crystal & case & functional & remark & result \\
\hline
trimethylsilylated α-cristobalite SiO2(101) (2.4 OSiMe3/nm², 2.4 OH/nm²) & surface O atom (bonded to H and Si, and to Ti of the adsorbate; 3.3 Å below the adsorbate-free surface's top heavy atom) beside intact adsorbed TiF4, coverage 0.61 per nm² & r2SCAN+rVV10 & one of several forms of this termination & bond length O-H 0.97 Å; bond length O-Si 1.67 Å; bond length O-Ti (to the adsorbate) 2.25 Å \\
hydroxylated anatase TiO2(001) surface (4.7 terminal OH/nm²) & surface O atom (bonded to H and Ti, and to Ti of the adsorbate; donating an H bond to O; 0.1 Å above the adsorbate-free surface's top heavy atom) beside reacted Ti(NMe2)4 (turned into C8H25N4Ti (with H from the slab, on O)), coverage 0.78 per nm² & r2SCAN+rVV10 & the real surface's full reconstruction is left out; other products may be lower & bond length O-H 1.07 Å; bond length O-Ti 1.87 Å; bond length O-Ti (to the adsorbate) 2.14 Å; hydrogen-bond length from H to its acceptor (donated to O) 1.39 Å \\